crystal; symmetry; theory; result
ZrSn2PtS8; P3m1; rev-vdW-DF2; mean electron mass 0.61 electron masses
AgAuZr₆; #200; PBEsol; energy of formation -0.23 eV per atom